DFT results

formula, symmetry, theory, remark, formation energy [eV/atom]
Sb₄SSeTe₄, Pm, rev-vdW-DF2, doubtful: it includes the strain energy of another functional's geometry, -0.16